## hexagonal perovskite barium nickel trioxide, +3% biaxial (0001) strain at constant perpendicular cell length
PBEsol results
lowest optical phonon at the zone centre (negative if imaginary): -42.48 cm⁻¹

## CdSiBi2 in I-42d, +2% uniaxial strain along [100], other dimensions held
PBEsol results
lowest optical phonon at the zone centre (negative if imaginary): 14.93 cm⁻¹

## TiPtPd2 in P4/mmm, on the lattice of HfPtPd2
r2SCAN results
lowest optical phonon at the zone centre (negative if imaginary): 94.44 cm⁻¹

## Pt3Pd in Pm-3m, on the lattice of Pt3Ag
optB86b-vdW results
lowest optical phonon at the zone centre (negative if imaginary): 114.6 cm⁻¹

## HNSr in I4mm
optB88-vdW results
lowest optical phonon at the zone centre (negative if imaginary): 218.6 cm⁻¹

## ordered Sc$_{0.5}$Ga$_{0.25}$Al$_{0.25}$N in I$\bar{4}$
PBEsol results
lowest optical phonon at the zone centre (negative if imaginary): 220.9 cm⁻¹
mean electronic relative permittivity: 6.233
mean lattice thermal conductivity at 300 K: 33.24 W/(m K)
lattice thermal conductivity across the c axis at 300 K: 32.47 W/(m K)
lattice thermal conductivity along the c axis at 300 K: 34.79 W/(m K)
mean lattice thermal conductivity at 300 K with a single isotope of each element: 33.69 W/(m K)

## NaScTe$_2$ in P6$_3$/mmc
r2SCAN results
lowest optical phonon at the zone centre (negative if imaginary): 21.12 cm⁻¹
mean electronic relative permittivity: 7.878
long-wavelength refractive index (mean over directions): 2.807

## BaSnF4 in Amm2, no. 38
PBEsol+D3 results
lowest optical phonon at the zone centre (negative if imaginary): 87.56 cm⁻¹

## CaPt$_2$SnTi in I$\bar{4}$m2
r2SCAN results
lowest optical phonon at the zone centre (negative if imaginary): 75.67 cm⁻¹

## Au5Ag in P-62m, +2.25% shear strain between [0001] and [11-20]
PET-OMAD-S (machine-learned potential) results
lowest optical phonon at the zone centre (negative if imaginary): 43.98 cm⁻¹

## NaPS$_2$ in C2/c
r2SCAN results
lowest optical phonon at the zone centre (negative if imaginary): -108.3 cm⁻¹
mean electronic relative permittivity: 6.407
long-wavelength refractive index (mean over directions): 2.531

## Ga$_3$PSb$_2$ in P3m1, shear strain of +1.5% between the [0001] and [11$\bar{2}$0] directions
r2SCAN results
lowest optical phonon at the zone centre (negative if imaginary): 44.06 cm⁻¹

## Ca$_2$SrZn$_2$ in Cmmm
HSE06 results
lowest optical phonon at the zone centre (negative if imaginary): 67.74 cm⁻¹

## AlBGaInP$_4$ in Pm, uniaxial [001] strain of -1.2%
HSE06 results
lowest optical phonon at the zone centre (negative if imaginary): 68.37 cm⁻¹

## BiS$_5$SbSn$_2$ in R3m
r2SCAN+rVV10 results
lowest optical phonon at the zone centre (negative if imaginary): 26.08 cm⁻¹

## CaMoO$_6$Pb$_2$ in C2/m, constrained to the Ba$_2$CaMoO$_6$ lattice
PBEsol results
lowest optical phonon at the zone centre (negative if imaginary): -37.91 cm⁻¹